Relaxed structures from a DFT study of these cases:
- a bilayer of WSSe (S-W-Se from the bottom) on WSSe (Se-W-S from the bottom) in AbA BcB stacking; under a vertical pressure of 4 GPa, sites lettered from the bottom, anions in capitals
- a bilayer of WSSe (S-W-Se from the bottom) on WSSe (Se-W-S from the bottom) midway between AbA BcB and AbA CaC stacking; under a vertical pressure of 4 GPa, sites lettered from the bottom, anions in capitals
- a bilayer of WSSe (S-W-Se from the bottom) on WSSe (Se-W-S from the bottom) in AbA AbA stacking; under a vertical pressure of 4 GPa, sites lettered from the bottom, anions in capitals
- a bilayer of WSSe (S-W-Se from the bottom) on WSSe (Se-W-S from the bottom) sliding from AbA BcB to AbA CaC stacking; under a vertical pressure of 4 GPa, sites lettered from the bottom, anions in capitals
- a bilayer of WSSe (S-W-Se from the bottom) on WSSe (Se-W-S from the bottom) with its upper layer shifted 1/6 of the cell's long diagonal from AbA AbA stacking; under a vertical pressure of 4 GPa, sites lettered from the bottom, anions in capitals
- a bilayer of WSSe (S-W-Se from the bottom) on WSSe (Se-W-S from the bottom) with its upper layer shifted 5/12 of the cell's long diagonal from AbA AbA stacking; under a vertical pressure of 4 GPa, sites lettered from the bottom, anions in capitals

They can include metastable forms, forms that only their symmetry keeps from distorting, and reference structures, such as a clean host or a free molecule. Many lattices were held, and may come from another functional.

A free-standing sheet (2 S, 2 Se and 2 W atoms), relaxed in r2SCAN+rVV10 under a vertical pressure of 4 GPa:
6
Lattice="2.803 -1.6183 0 2.803 1.6183 0 0 0 24" pbc="T T F"
Se 0 0 7.128
W 1.869 0 8.817
S 0 0 10.34
S 0 0 13.66
W 1.869 0 15.183
Se 0 0 16.872

A free-standing sheet (2 S, 2 Se and 2 W atoms), relaxed in r2SCAN+rVV10 with the layers' lateral shift held under a vertical pressure of 4 GPa:
6
Lattice="2.803 -1.6183 0 2.803 1.6183 0 0 0 24" pbc="T T F"
Se 0.007 0 7.25
W 1.869 0 8.939
S 5.598 0 10.461
S 0.942 0 13.539
W 2.802 0 15.061
Se 0.927 0 16.75

A free-standing sheet (2 S, 2 Se and 2 W atoms), relaxed in r2SCAN+rVV10 under a vertical pressure of 4 GPa:
6
Lattice="2.803 -1.6183 0 2.803 1.6183 0 0 0 24" pbc="T T F"
Se 0 0 7.409
W 1.869 0 9.097
S 0 0 10.62
S 1.869 0 13.381
W 3.737 0 14.902
Se 1.869 0 16.592

A free-standing sheet (2 S, 2 Se and 2 W atoms), relaxed in r2SCAN+rVV10 with the layers' lateral shift held under a vertical pressure of 4 GPa:
6
Lattice="2.803 -1.6183 0 2.803 1.6183 0 0 0 24" pbc="T T F"
Se 5.603 0 7.382
W 1.869 0 9.071
S 0.003 0 10.593
S 2.333 0 13.407
W 4.205 0 14.929
Se 2.338 0 16.618

A free-standing sheet (2 S, 2 Se and 2 W atoms), relaxed in r2SCAN+rVV10 with the layers' lateral shift held under a vertical pressure of 4 GPa:
6
Lattice="2.803 -1.6183 0 2.803 1.6183 0 0 0 24" pbc="T T F"
Se -0.001 0 7.362
W 1.869 0 9.051
S 0 0 10.573
S 2.803 0 13.427
W 4.672 0 14.949
Se 2.803 0 16.638

A free-standing sheet (2 S, 2 Se and 2 W atoms), relaxed in rev-vdW-DF2 under a vertical pressure of 4 GPa:
6
Lattice="2.8004 -1.6168 0 2.8004 1.6168 0 0 0 24" pbc="T T F"
Se 0 0 7.122
W 1.867 0 8.829
S 0 0 10.364
S 0 0 13.636
W 1.867 0 15.171
Se 0 0 16.878

A free-standing sheet (2 S, 2 Se and 2 W atoms), relaxed in rev-vdW-DF2 with the layers' lateral shift held under a vertical pressure of 4 GPa:
6
Lattice="2.8004 -1.6168 0 2.8004 1.6168 0 0 0 24" pbc="T T F"
Se 0.008 0 7.244
W 1.868 0 8.952
S 5.592 0 10.487
S 0.941 0 13.513
W 2.799 0 15.048
Se 0.926 0 16.756

A free-standing sheet (2 S, 2 Se and 2 W atoms), relaxed in rev-vdW-DF2 under a vertical pressure of 4 GPa:
6
Lattice="2.8004 -1.6168 0 2.8004 1.6168 0 0 0 24" pbc="T T F"
Se 0 0 7.412
W 1.867 0 9.118
S 0 0 10.655
S 1.867 0 13.346
W 3.734 0 14.88
Se 1.867 0 16.588

A free-standing sheet (2 S, 2 Se and 2 W atoms), relaxed in rev-vdW-DF2 with the layers' lateral shift held under a vertical pressure of 4 GPa:
6
Lattice="2.8004 -1.6168 0 2.8004 1.6168 0 0 0 24" pbc="T T F"
Se 5.597 0 7.385
W 1.867 0 9.092
S 0.003 0 10.628
S 2.331 0 13.373
W 4.201 0 14.907
Se 2.336 0 16.615

A free-standing sheet (2 S, 2 Se and 2 W atoms), relaxed in rev-vdW-DF2 with the layers' lateral shift held under a vertical pressure of 4 GPa:
6
Lattice="2.8004 -1.6168 0 2.8004 1.6168 0 0 0 24" pbc="T T F"
Se 5.6 0 7.363
W 1.867 0 9.07
S 0 0 10.605
S 2.801 0 13.395
W 4.668 0 14.93
Se 2.8 0 16.637

A free-standing sheet (2 S, 2 Se and 2 W atoms), relaxed in optB86b-vdW under a vertical pressure of 4 GPa:
6
Lattice="2.7986 -1.6158 0 2.7986 1.6158 0 0 0 24" pbc="T T F"
Se 0 0 7.118
W 1.866 0 8.826
S 0 0 10.362
S 0 0 13.638
W 1.866 0 15.174
Se 0 0 16.882

A free-standing sheet (2 S, 2 Se and 2 W atoms), relaxed in optB86b-vdW with the layers' lateral shift held under a vertical pressure of 4 GPa:
6
Lattice="2.7986 -1.6158 0 2.7986 1.6158 0 0 0 24" pbc="T T F"
Se 0.007 0 7.239
W 1.866 0 8.947
S 5.589 0 10.483
S 0.941 0 13.517
W 2.798 0 15.053
Se 0.926 0 16.761

A free-standing sheet (2 S, 2 Se and 2 W atoms), relaxed in optB86b-vdW under a vertical pressure of 4 GPa:
6
Lattice="2.7986 -1.6158 0 2.7986 1.6158 0 0 0 24" pbc="T T F"
Se 0 0 7.406
W 1.866 0 9.113
S 0 0 10.65
S 1.866 0 13.351
W 3.731 0 14.886
Se 1.866 0 16.594

A free-standing sheet (2 S, 2 Se and 2 W atoms), relaxed in optB86b-vdW with the layers' lateral shift held under a vertical pressure of 4 GPa:
6
Lattice="2.7986 -1.6158 0 2.7986 1.6158 0 0 0 24" pbc="T T F"
Se 5.594 0 7.379
W 1.866 0 9.087
S 0.003 0 10.623
S 2.329 0 13.377
W 4.198 0 14.913
Se 2.334 0 16.621

A free-standing sheet (2 S, 2 Se and 2 W atoms), relaxed in optB86b-vdW with the layers' lateral shift held under a vertical pressure of 4 GPa:
6
Lattice="2.7986 -1.6158 0 2.7986 1.6158 0 0 0 24" pbc="T T F"
Se 5.596 0 7.357
W 1.866 0 9.065
S 0 0 10.601
S 2.799 0 13.399
W 4.665 0 14.935
Se 2.798 0 16.643

A free-standing sheet (2 S, 2 Se and 2 W atoms), relaxed in LDA under a vertical pressure of 4 GPa:
6
Lattice="2.7634 -1.5954 0 2.7634 1.5954 0 0 0 24" pbc="T T F"
Se 0 0 7.164
W 1.842 0 8.858
S 0 0 10.38
S 0 0 13.62
W 1.842 0 15.142
Se 0 0 16.836

A free-standing sheet (2 S, 2 Se and 2 W atoms), relaxed in LDA with the layers' lateral shift held under a vertical pressure of 4 GPa:
6
Lattice="2.7634 -1.5954 0 2.7634 1.5954 0 0 0 24" pbc="T T F"
Se 0.007 0 7.298
W 1.843 0 8.991
S 5.519 0 10.514
S 0.929 0 13.486
W 2.763 0 15.009
Se 0.914 0 16.702

A free-standing sheet (2 S, 2 Se and 2 W atoms), relaxed in LDA under a vertical pressure of 4 GPa:
6
Lattice="2.7634 -1.5954 0 2.7634 1.5954 0 0 0 24" pbc="T T F"
Se 0 0 7.485
W 1.842 0 9.177
S 0 0 10.702
S 1.842 0 13.3
W 3.685 0 14.822
Se 1.842 0 16.515

A free-standing sheet (2 S, 2 Se and 2 W atoms), relaxed in LDA with the layers' lateral shift held under a vertical pressure of 4 GPa:
6
Lattice="2.7634 -1.5954 0 2.7634 1.5954 0 0 0 24" pbc="T T F"
Se 5.523 0 7.456
W 1.842 0 9.148
S 0.004 0 10.672
S 2.3 0 13.329
W 4.146 0 14.851
Se 2.305 0 16.544

A free-standing sheet (2 S, 2 Se and 2 W atoms), relaxed in LDA with the layers' lateral shift held under a vertical pressure of 4 GPa:
6
Lattice="2.7634 -1.5954 0 2.7634 1.5954 0 0 0 24" pbc="T T F"
Se 5.526 0 7.431
W 1.843 0 9.124
S 0.001 0 10.647
S 2.764 0 13.353
W 4.606 0 14.876
Se 2.762 0 16.569

A free-standing sheet (2 S, 2 Se and 2 W atoms), relaxed in r2SCAN+rVV10 with the layers' lateral shift held under a vertical pressure of 4 GPa:
6
Lattice="2.803 -1.6183 0 2.803 1.6183 0 0 0 24" pbc="T T F"
Se 2.803 1.611 7.314
W 1.869 -0.001 9.003
S 2.803 -1.61 10.525
S 2.803 0.397 13.475
W 4.672 0.405 14.997
Se 2.803 0.412 16.686
